compound, space group, case, functional, remark, substitution energy [eV]
Zr₃O, P6₃22, "W incorporated on the Zr sublattice (W_{Zr}), 1/18 substitution", LDA, doubtful: it includes the strain energy of another functional's geometry, 1.9
Ni3Al5, C2/m, "Cd substituting for Al (next to 7 Al and 5 Ni), 1 in 20", PET-OMat-S (machine-learned potential), -, 1.2
L12 Zn₃Nb, Pm-3m, "Al incorporated on the Zn sublattice (Al_{Zn}), 1/24 substitution", PET-OMAD-S (machine-learned potential), -, -0.6
TiHf₃N₄, Pm-3m, "vanadium incorporated on the Ti sublattice, 1/4 substitution", PET-OMat-S (machine-learned potential), -, 1.5
InAlN2, P3m1, "O substituting for N (next to 3 Al and 1 In), 1 in 18", WC, doubtful: it includes the strain energy of another functional's geometry, -1.5
zinc-blende GeC, -, "N incorporated on the C sublattice (N_{C}), 1/16 substitution", r2SCAN, -, 0.6
Pt₂Ti₂GeSi, P-4m2, "P incorporated on the Ge sublattice (P_{Ge}), 1/4 substitution", vdW-DF, doubtful: it includes the strain energy of another functional's geometry, 0.6
W₄SSe₇, Pm, "P incorporated on the Se sublattice (P_{Se}) (site 2 of 7), 1/14 substitution", optB88-vdW, doubtful: it includes the strain energy of another functional's geometry, 1.0
RuCo, P4/mmm, "Cu incorporated on the Ru sublattice (Cu_{Ru}), 1/16 substitution", r2SCAN, doubtful: it includes the strain energy of another functional's geometry, 0.1
MgS, P6₃mc, "Cu incorporated on the Mg sublattice (Cu_{Mg}) (site 1 of 2), 1/16 substitution", r²SCAN+rVV10, doubtful: it includes the strain energy of another functional's geometry, 3.7
ZrSe2, P21/c, "As substituting for Se (4-fold site), 1 in 16", MACE-MPA-0 (machine-learned potential), -, 1.3
Si₂CGe, P3m1, "Sb incorporated on the Ge sublattice (Sb_{Ge}), 1/9 substitution", r2SCAN, -, 1.9